At the PET-OMat-S (machine-learned potential) level, CsSc3Au2Te6 (C2/m, No. 12) (remark: without LO-TO splitting) shows a highest optical phonon frequency at Γ of 226 cm-1.

According to PET-MAD-S 1.6 (machine-learned potential), the (1 0 0) facet of LuZrAu4 (C2/m, No. 12) (thickness t = 17.8 Å) has a γ_surf of 1.45 J/m².

According to DFT-LDA, Li2TaNbO6 (R3, No. 146) (remark: doubtful: it includes the strain energy of another functional's geometry) has an E_f of -2.97 eV per atom.

According to r²SCAN, a neutral Pt-on-Pd antisite defect in L10 PdPt (calculated in a cell of 32 atoms) (remark: doubtful) has an electronic density of states near the Fermi level (within about 0.4 eV) of 1.469 states/eV per atom.

At the TPSS level, B6N3AsP2 (P31m, No. 157) (remark: doubtful: it includes the strain energy of another functional's geometry) shows an E_f of -0.09 eV per atom.

According to PBEsol+D3(BJ), the (11-20) facet of CdZnSSe (P3m1, No. 156) (thickness t = 6.2 Å) (remark: doubtful: it includes the strain energy of another functional's geometry) has a γ_surf of 0.60 J/m².

At the GGA-PBEsol level, the (1 1 0) facet of Ni2Cu3 (I4/mmm, No. 139) (thickness t = 3.5 Å) shows an average nearest-neighbor distance of 2.389 Å, a film thickness measured between the outermost atomic centers of 1.756 Å and a shortest interatomic distance of 2.346 Å.

According to GGA-PBEsol, the (010) surface of TaNbAs2 (Imm2) (3.4 Å film) has an ionization potential (IP) of 4.97 eV.